DFT-r2SCAN predicts that YZrB4 (P6/mmm) has a D(EF) of 0.23 per eV per atom.
DFT-r2SCAN predicts that CrV3S6 (P6322) has a D(EF) of 0.077 per eV per atom.
DFT-r2SCAN gives AuCu3-type YSn3 (Pm-3m) a D(EF) of 0.60 per eV per atom.
DFT-r2SCAN predicts that Sr2NiCu3As4 (P-4m2) has a D(EF) of 0.47 per eV per atom.
DFT-r2SCAN predicts that Sc2NiPt (P4/mmm) has a D(EF) of 0.61 per eV per atom.
DFT-r2SCAN gives RhPt8Ga6 (R-3) a D(EF) of 0.37 per eV per atom.
DFT-r2SCAN gives Pt4In (I4/m) a D(EF) of 0.87 per eV per atom.
DFT-r2SCAN gives Zr2FeCo3 (R-3m) a D(EF) of 0.73 per eV per atom.
DFT-r2SCAN gives Nb6NiCu (I4/mmm) a D(EF) of 0.99 per eV per atom.
DFT-r2SCAN predicts that Ti5VMn4 (P4/mmm) has a D(EF) of 1.05 per eV per atom.
DFT-r2SCAN gives Y2Pd4InAl (P-3m1) a D(EF) of 0.54 per eV per atom.
DFT-r2SCAN predicts that TiFeNi2 (P4/mmm) has a D(EF) of 0.39 per eV per atom.